1. BaCu9Si4 [I4/mcm]: r2SCAN average energy of a set of vacancies 0.55 eV
2. Cr7Mo [R-3m]: r2SCAN average energy of a set of vacancies 2.72 eV
3. Heusler AlCo2Ti: r2SCAN average energy of a set of vacancies 1.99 eV
4. Ir3NiNp2 [R-3m]: r2SCAN average energy of a set of vacancies 1.86 eV
5. D0a Cu3Ti: r2SCAN average energy of a set of vacancies 1.41 eV
6. HfSi [Cmcm]: r2SCAN average energy of a set of vacancies 2.06 eV
7. Hf3Ni2Si3 [Cmcm]: r2SCAN average energy of a set of vacancies 2.30 eV
8. Ni5Zn [Cmmm]: r2SCAN average energy of a set of vacancies 1.38 eV